Calculated properties

Within r²SCAN, Al6As2PSb3 (P31m) is found to have a bulk modulus of 65 GPa. MgSiO3 (C2/m) was studied in GGA-PBEsol, where its bulk modulus equals 171 GPa. In the lab, MgSiO3 (perovskite) shows a bulk modulus of 264 GPa (single crystal, adiabatic, aggregate average, Brillouin spectroscopy). Within GGA-PBEsol, Bi3SbSe2Te4 (Cm) is found to have a bulk modulus of 33 GPa. PbCdSnTeSe2 (Cm) was studied in PET-OMat-S (machine-learned potential), where its bulk modulus equals 18 GPa.